Computed values

1. Si(100)-(2×1) slab fully Cl-capped at the dimers, one Cl per dimer atom, etch step (*Si)SiCl3 + *Si-Cl → *Si-*Si + SiCl4(g), where the two that stay were already bonded before the step (SiCl4 leaving, with a neighbour's Cl; once the site has reacted with 2 HCl), 1.18 nm² cell: r²SCAN+rVV10 (remark: includes the strain of a crowded layer) zero-point correction to the activation barrier -0.03 eV, zero-point correction to the reaction energy (to the separated products) -0.04 eV